## hexagonal Sc2ZnAl3 [No. 194], (10-10) facet, 4.6 Å slab
HISS results
work function: 3.75 eV

## TiCoPtGa, (100) film, about 10 Å thick
HSE06 results
work function: 4.33 eV

## hexagonal close-packed tin, (0001) facet, 16.0 Å slab
PBEsol results
remark: doubtful
work function: 4.28 eV
experimental value: Sn (γ, hexagonal): work function = 4.28 eV (above about 200 C transition, photoelectric)

## Pt3Ag7, (110)-oriented slab, ≈9-Å-thick layer, film plane {111} in the underlying cubic frame, outermost Ag exchanged for Au
HSE06 results
work function: 5.24 eV

## orthorhombic Ti2VSi3 [No. 38], (010) facet, 3.7 Å slab
r2SCAN results
work function: 4.66 eV

## monoclinic TaTe3 [No. 11], 2D form, 1L nanosheet
HSE06+D3(BJ) results
work function: 4.47 eV

## tetragonal IrRh2Zn [No. 119], (100) facet, 7.6 Å slab
r2SCAN+SOC results
work function: 4.94 eV

## WCr8 [I4/mmm], (110) surface, 18.2 Å film
r2SCAN+rVV10 results
work function: 4.90 eV

## tetragonal YPd5Al2 [No. 139], (100) facet, 10.2 Å slab
rev-vdW-DF2 results
work function: 4.48 eV

## tetragonal Ta4CoAl [No. 124], (110) facet, 8.8 Å slab
r2SCAN+rVV10 results
work function: 4.04 eV

## YCuPb, (10-10)-oriented slab, ~8 Å thick
MS0 results
work function: 4.43 eV

## perovskite NaOsO3, (100) facet, 10.7 Å slab
HSEsol+SOC results
work function: 5.35 eV

## BaZnBiSb [I4/mmm], (100) surface, 11.3 Å film
HSE06 results
work function: 3.78 eV

## trigonal AgCu4Al3 [No. 156], (11-20) facet, 5.5 Å slab
HSE06 results
work function: 4.09 eV

## Ba3Pd2Ge4, (110)-oriented slab, slab thickness of about 8 Å, indexed in the ordered cell, Pd atoms nearest the surface replaced with Zn
BEEF-vdW results
work function: 3.23 eV

## Mg3Y2Au4 [P-3m1], (10-10) surface, 4.1 Å film
r2SCAN+D3(BJ) results
work function: 3.06 eV

## Co3Ga, (100)-oriented slab, ≈7 Å thick, Ga → Al substitution at the outermost Ga sites
PBEsol results
work function: 4.78 eV

## monoclinic LaPtGe3 [No. 10], (100) facet, 8.5 Å slab
r2SCAN results
work function: 4.19 eV

## tetragonal Fe2NiAs [No. 139], (100) facet, 5.2 Å slab
PBEsol results
work function: 4.52 eV

## NbW, (010)-oriented slab, ≈11-Å-thick layer, film plane {100} in the underlying cubic frame, outermost W exchanged for Re
r2SCAN results
work function: 3.97 eV

## Ta2NbWC4 [P4mm], (110) surface, 4.4 Å film
HSE06 results
work function: 3.44 eV

## hexagonal V4AuCuC2 [No. 187], (11-20) facet, 7.2 Å slab
GAM results
work function: 3.91 eV

## monoclinic BaPt2AsSb [No. 11], (010) facet, 6.9 Å slab
WC results
remark: doubtful: the cell's symmetry or starting geometry may have kept it from a lower structure
work function: 3.65 eV

## orthorhombic Ir2Si [No. 62], (001) facet, 15.3 Å slab
N12 results
work function: 4.81 eV

## PtPdSi2 [Pmc21], (010) surface, 12.0 Å film
r2SCAN results
work function: 4.79 eV

## monoclinic W2Mo9 [No. 12], (001) facet, 10.9 Å slab
PBEsol results
work function: 3.91 eV

## tetragonal BaAu2 [No. 141], (110) facet, 4.7 Å slab
EV93 results
work function: 2.27 eV

## Ta4WC5, (100)-oriented slab, ≈14-Å-thick layer, film plane {211} in the underlying cubic frame, outermost Ta exchanged for V
mBEEF results
remark: doubtful
work function: 4.52 eV

## hexagonal CrMo2CN2 [No. 187], (11-20) facet, 5.6 Å slab
BLYP results
work function: 4.00 eV

## rhombohedral ScRu2CoGa4 [No. 166], (11-20) facet, 6.4 Å slab
r2SCAN results
work function: 4.41 eV

## SrIrIn2Ga2 [Pmma], (001) surface, 7.3 Å film
r2SCAN results
work function: 3.15 eV

## Ti2W [I4/mmm], (110) surface, 9.0 Å film
r2SCAN results
work function: 4.64 eV